Computed values

r2SCAN+rVV10 with HSE06 band edges run on GaSb (gallium antimonide), potassium dopant on a gallium site (remark: a further charge may be stable) finished: highest stable charge = 0.00 e, lowest stable charge = -2 e
DFT-HSE06 run on 3R-indium monoselenide, lithium interstitial defect (remark: a lower state may be missing; this method missed its lab check) finished: highest stable charge = 1 e, lowest stable charge = 0.00 e
DD-RSH-CAM run on BiSbTe3 (space group P2/m), gold interstitial defect, ordered alloy (remark: a lower state may be missing; a further charge may be stable; this method missed its lab check) finished: highest stable charge = 1 e, lowest stable charge = 0.00 e
DFT-HSE06 run on rock-salt PbSe (space group Fm-3m), Bi on Se's site (remark: this method missed its lab check) finished: highest stable charge = 0.00 e, lowest stable charge = -1 e
r2SCAN with HSE06 band edges run on Ga7AlAs8 (space group F-43m), Se on As's site, an ordered alloy, on the 16e site with 1 Al + 3 Ga neighbours at a mean 2.45 Å (remark: a further charge may be stable; this method missed its lab check) finished: highest stable charge = 1 e, lowest stable charge = 0.00 e
r2SCAN with HSE06 band edges run on Si2CN4 (silicon carbodiimide nitride) (space group Aea2), indium dopant on a carbon site (remark: a further charge may be stable; this method missed its lab check) finished: highest stable charge = 2 e
r2SCAN with HSE06 band edges run on B-tantalum(V) oxide, titanium dopant on a tantalum site (remark: this method missed its lab check) finished: highest stable charge = 1 e
DD-RSH-CAM run on zinc-blende cadmium(II) sulfide, potassium interstitial defect (remark: a lower state may be missing; this method missed its lab check) finished: highest stable charge = 1 e, lowest stable charge = 0.00 e
DFT-HSE06 run on tetragonal lead titanium oxide, iridium dopant on a lead site (remark: a charge may not be stable) finished: highest stable charge = 3 e
r2SCAN with HSE06 band edges run on ordered Mg0.125Zn0.875Se (space group F-43m), fluorine interstitial defect, ordered alloy (remark: a lower state may be missing) finished: highest stable charge = 1 e, lowest stable charge = -1 e
DFT-HSE06 run on CuAu-ordered GaAlAs2 (space group P-4m2), Re on Al's site, an ordered alloy (remark: a charge may not be stable) finished: highest stable charge = 2 e, lowest stable charge = -1 e
DFT-HSE06 run on HfZrO4 (space group P21), Ca on Zr's site, an ordered alloy (remark: a further charge may be stable) finished: highest stable charge = 0.00 e, lowest stable charge = -2 e
DFT-HSE06 run on wurtzite CdSe (space group P63mc), Bi on Se's site (remark: not checked against measurements) finished: highest stable charge = 3 e, lowest stable charge = -1 e
r2SCAN with HSE06 band edges run on trigonal yttrium oxyfluoride, lithium dopant on an yttrium site (remark: a further charge may be stable) finished: highest stable charge = 0.00 e, lowest stable charge = -2 e
DFT-HSE06 run on inverse spinel zinc orthostannate (space group P4122), copper interstitial defect (remark: a lower state may be missing; this method missed its lab check) finished: highest stable charge = 2 e, lowest stable charge = 0.00 e
r2SCAN with HSE06 band edges run on ordered Ga0.75Al0.25P (space group P-43m), molybdenum interstitial defect, ordered alloy (remark: a lower state may be missing; a further charge may be stable) finished: highest stable charge = 2 e, lowest stable charge = 0.00 e
DFT-HSE06 run on rhombohedral lanthanum aluminum oxide (space group R-3c), fluorine interstitial defect (remark: a lower state may be missing; this method missed its lab check) finished: highest stable charge = 1 e, lowest stable charge = -1 e
r2SCAN+rVV10 with HSE06 band edges run on monoclinic arsenic(III) telluride, platinum interstitial defect (remark: a lower state may be missing; a further charge may be stable; a charge may not be stable; this method missed its lab check) finished: highest stable charge = 4 e, lowest stable charge = 0.00 e
DFT-HSE06 run on MgZn3Se4 (space group P-43m), Sb on Se's site, an ordered alloy (remark: a charge may not be stable; a further charge may be stable; not checked against measurements) finished: highest stable charge = 4 e
DFT-HSE06 run on B-niobia (space group C2/c), lanthanum dopant on a niobium site (remark: a further charge may be stable) finished: highest stable charge = 2 e, lowest stable charge = -2 e
r2SCAN with HSE06 band edges run on ordered Mg0.5Zn0.5O (space group Pmc21), gadolinium dopant on a zinc site, ordered alloy (remark: a further charge may be stable; this method missed its lab check) finished: highest stable charge = 1 e, lowest stable charge = 0.00 e
DD-RSH-CAM run on GeAsSe (space group Pnna), gold interstitial defect (remark: a lower state may be missing; a further charge may be stable; this method missed its lab check) finished: highest stable charge = 1 e
r2SCAN with HSE06 band edges run on diamond-cubic Ge (space group Fd-3m), Nb on Ge's site (remark: a further charge may be stable; this method missed its lab check) finished: highest stable charge = 0.00 e, lowest stable charge = -1 e
r2SCAN+rVV10 with HSE06 band edges run on rhombohedral molybdenum(IV) sulfide, rhodium dopant on a molybdenum site finished: highest stable charge = 1 e
r2SCAN with HSE06 band edges run on ordered Ga0.25Al0.75P (space group P-43m), oxygen interstitial defect, ordered alloy (remark: a lower state may be missing) finished: highest stable charge = 0.00 e, lowest stable charge = -2 e
DD-RSH-CAM run on ordered In0.25Al0.75P (space group P-43m), rhodium dopant on an aluminum site, ordered alloy (remark: a charge may not be stable) finished: highest stable charge = 2 e
DD-RSH-CAM run on cubic perovskite strontium titanium oxide, gold dopant on a titanium site (remark: a further charge may be stable) finished: highest stable charge = 1 e, lowest stable charge = -3 e
DFT-HSE06 run on bixbyite scandium(III) oxide, gallium dopant on a scandium site, 8a site, CN = 6 (O), d_avg = 2.12 Å (remark: a lower state may be missing; a further charge may be stable) finished: highest stable charge = 0.00 e, lowest stable charge = -2 e
DFT-HSE06 run on ordered Mg0.5Zn0.5Se (space group P-4m2), potassium interstitial defect, ordered alloy (remark: the carriers may be the host's own; a lower state may be missing; a further charge may be stable; this method missed its lab check) finished: highest stable charge = 1 e, lowest stable charge = 0.00 e
r2SCAN+rVV10 with HSE06 band edges run on AlSb (aluminum antimonide), platinum interstitial defect (remark: a lower state may be missing; a further charge may be stable; a charge may not be stable) finished: highest stable charge = 0.00 e, lowest stable charge = -2 e
r2SCAN+rVV10 with HSE06 band edges run on stibnite Sb2S3 (space group Pnma), Ge on Sb's site, on the 4c site with 5 S neighbours at a mean 2.70 Å (remark: this method missed its lab check) finished: highest stable charge = 1 e, lowest stable charge = -1 e
DFT-HSE06 run on zinc-blende boron phosphide, potassium interstitial defect (remark: a lower state may be missing; the carriers may be the host's own; a further charge may be stable; this method missed its lab check) finished: highest stable charge = 1 e